First-principles data

monoclinic gallium(III) oxide, carbon replacing oxygen, +4 charge state, on the oxygen site with 3 gallium neighbors between 1.84 and 1.94 Å | r2SCAN (remark: such values missed their lab check) | initial-state O 1s core-level binding-energy shift relative to the perfect crystal (single atom 1.6 Å from the defect center, lower value of the 2 inequivalent sites at that distance) 2.61 eV | initial-state O 1s core-level shift (CLS, binding-energy scale) from pristine bulk for one atom in the shell 1.6 Å from the defect center, higher in value of the shell's 2 site classes 3.54 eV | initial-state ΔBE(O 1s) vs. defect-free crystal (single atom at r = 2.5 Å from defect center) 3.62 eV | initial-state ΔBE(O 1s) vs. defect-free crystal (single atom at r = 2.8 Å from defect center) 1.15 eV | initial-state E_B(defective) − E_B(pristine) for O 1s, averaged over 2 atoms 3.1 Å from the defect center 1.46 eV | initial-state ΔBE(O 1s) vs. defect-free crystal (single atom at r = 3.4 Å from defect center) 1.90 eV
HZO (Pc), pair made of carbon replacing oxygen and carbon replacing oxygen, polar orthorhombic structure, (001) planes alternately occupied by hafnium and zirconium, 0 charge state, first oxygen site having 2 Hf neighbors at 2.12–2.24 Å and 2 Zr at 2.15–2.26 Å, the second having 2 Hf at 2.13–2.25 Å and 2 Zr at 2.13–2.26 Å | r2SCAN (remark: such values missed their lab check) | initial-state ΔBE(O 1s) vs. defect-free crystal (single atom at r = 3.7 Å from defect center) 0.18 eV | initial-state ΔBE(O 1s) vs. defect-free crystal (single atom at r = 4.6 Å from defect center) 0.18 eV | initial-state ΔBE(O 1s) vs. defect-free crystal (single atom at r = 5.1 Å from defect center) 0.18 eV
monoclinic zirconium dioxide (P2₁/c), rhodium replacing zirconium, in the q = -1 charge state | r2SCAN (remark: such values missed their lab check) | initial-state O 1s core-level binding-energy shift relative to the perfect crystal (single atom 2.0 Å from the defect center, lower value of the 2 inequivalent sites at that distance) 0.14 eV | initial-state O 1s core-level shift (CLS, binding-energy scale) from pristine bulk for one atom in the shell 2.0 Å from the defect center, higher in value of the shell's 2 site classes 0.34 eV | initial-state O 1s core-level binding-energy shift relative to the perfect crystal (single atom 2.1 Å from the defect center, lower value of the 2 inequivalent sites at that distance) -0.11 eV | initial-state O 1s core-level shift (CLS, binding-energy scale) from pristine bulk for one atom in the shell 2.1 Å from the defect center, higher in value of the shell's 2 site classes 0.13 eV | initial-state O 1s core-level binding-energy shift relative to the perfect crystal (single atom 2.2 Å from the defect center, lower value of the 2 inequivalent sites at that distance) -0.29 eV | initial-state O 1s core-level shift (CLS, binding-energy scale) from pristine bulk for one atom in the shell 2.2 Å from the defect center, higher in value of the shell's 2 site classes -0.17 eV
α-quartz silicon dioxide (P3₂21), pair made of a vacant oxygen site and a vacant silicon site, in the q = -2 charge state | r2SCAN (remark: such values missed their lab check) | initial-state ΔBE(O 1s) vs. defect-free crystal (single atom at r = 6.0 Å from defect center) -0.70 eV
tetragonal rutile stannic oxide, pair made of fluorine replacing oxygen and a vacant tin site, in the q = -3 charge state | r2SCAN (remark: such values missed their lab check) | initial-state E_B(defective) − E_B(pristine) for O 1s, averaged over 2 atoms 3.8 Å from the defect center -0.66 eV | initial-state ΔBE(O 1s) vs. defect-free crystal (single atom at r = 3.9 Å from defect center) -0.79 eV
monoclinic hafnia, pair made of tin replacing hafnium and a fluorine interstitial, in the q = -3 charge state | r2SCAN (remark: such values missed their lab check) | initial-state ΔBE(O 1s) vs. defect-free crystal (single atom at r = 2.0 Å from defect center) -1.20 eV | initial-state ΔBE(O 1s) vs. defect-free crystal (single atom at r = 2.1 Å from defect center) -1.02 eV | initial-state ΔBE(O 1s) vs. defect-free crystal (single atom at r = 2.7 Å from defect center) -0.68 eV | initial-state ΔBE(O 1s) vs. defect-free crystal (single atom at r = 2.8 Å from defect center) -0.94 eV | initial-state ΔBE(O 1s) vs. defect-free crystal (single atom at r = 2.9 Å from defect center) -0.67 eV | initial-state ΔBE(O 1s) vs. defect-free crystal (single atom at r = 3.0 Å from defect center) -0.59 eV
alpha-Al2O3 (R-3c), interstitial O next to interstitial O, charge -2 | r2SCAN (remark: such values missed their lab check) | initial-state O 1s core-level binding-energy shift relative to the perfect crystal (single atom 1.3 Å from the defect center, lower value of the 2 inequivalent sites at that distance) -2.13 eV | initial-state O 1s core-level shift (CLS, binding-energy scale) from pristine bulk for one atom in the shell 1.3 Å from the defect center, higher in value of the shell's 2 site classes -2.04 eV | initial-state ΔBE(O 1s) vs. defect-free crystal (single atom at r = 1.5 Å from defect center) 1.31 eV | initial-state ΔBE(O 1s) vs. defect-free crystal (single atom at r = 2.6 Å from defect center) -1.31 eV | initial-state ΔBE(O 1s) vs. defect-free crystal (single atom at r = 2.8 Å from defect center) -0.92 eV | initial-state ΔBE(O 1s) vs. defect-free crystal (single atom at r = 2.9 Å from defect center) 1.36 eV
rutile germania (P4₂/mnm), vacant oxygen site, in the q = 0 charge state | r2SCAN (remark: such values missed their lab check) | initial-state E_B(defective) − E_B(pristine) for O 1s, averaged over 2 atoms 3.2 Å from the defect center 0.00 eV | initial-state ΔBE(O 1s) vs. defect-free crystal (single atom at r = 3.9 Å from defect center) 0.32 eV
InGaZnO4 (P2/m), interstitial N, Ga and Zn ordered in rows, charge +3 | r2SCAN (remark: such values missed their lab check) | initial-state E_B(defective) − E_B(pristine) for O 1s, averaged over 2 atoms 1.3 Å from the defect center 4.72 eV | initial-state E_B(defective) − E_B(pristine) for O 1s, averaged over 2 atoms 2.6 Å from the defect center 0.77 eV | initial-state E_B(defective) − E_B(pristine) for O 1s, averaged over 2 atoms 3.0 Å from the defect center 0.94 eV | initial-state E_B(defective) − E_B(pristine) for O 1s, averaged over 2 atoms 3.2 Å from the defect center 1.15 eV | initial-state ΔBE(O 1s) vs. defect-free crystal (single atom at r = 3.4 Å from defect center) 0.76 eV | initial-state ΔBE(O 1s) vs. defect-free crystal (single atom at r = 4.0 Å from defect center) 1.76 eV
bixbyite indium(III) oxide, pair made of a hydrogen interstitial and an oxygen self-interstitial, in the q = +1 charge state | r2SCAN (remark: such values missed their lab check) | initial-state ΔBE(O 1s) vs. defect-free crystal (single atom at r = 0.7 Å from defect center) 2.18 eV | initial-state O 1s core-level binding-energy shift relative to the perfect crystal (single atom 1.7 Å from the defect center, lower value of the 2 inequivalent sites at that distance) 1.24 eV | initial-state O 1s core-level shift (CLS, binding-energy scale) from pristine bulk for one atom in the shell 1.7 Å from the defect center, higher in value of the shell's 2 site classes 2.37 eV | initial-state ΔBE(O 1s) vs. defect-free crystal (single atom at r = 2.6 Å from defect center) 0.29 eV | initial-state ΔBE(O 1s) vs. defect-free crystal (single atom at r = 3.0 Å from defect center) 0.34 eV | initial-state ΔBE(O 1s) vs. defect-free crystal (single atom at r = 3.2 Å from defect center) 0.53 eV